{"formula": "free-standing (001) slab of antipolar orthorhombic (Pbca) Hf0.5Zr0.5O2 with 6 cation layers", "case": "indexed on a 10.0 × 5.2 × 5.1 Å cell, Hf and Zr in alternate planes, bare, 2 Y for Hf and 1 O vacancy per 53 Å² cell, dopants in the outermost cation layer", "xc": "one-shot HSE06 on r2SCAN+rVV10 orbitals and geometries", "remark": "the same calculation in r2SCAN+rVV10 missed its lab check; includes a lasting rearrangement of the host; includes a rearrangement of a face with the dopants in the middle", "E_seg (vs. film center, negative = favorable) [eV per Y]": -0.522}